DFT results

| compound | system | functional | remark | NQCC C_Q for ¹⁷O [MHz] | electric field gradient asymmetry parameter |
|---|---|---|---|---|---|
| amorphous InGaZnO4 of low density (5.53 g/cm³) | O atom (bonded to 1 In, 1 Ga and 1 Zn at 1.84 to 2.07 Å), defect-free, quenched sample 4 | DFT-r2SCAN | such values missed their lab check; a learned potential made the glass | 4.83 | 0.59 |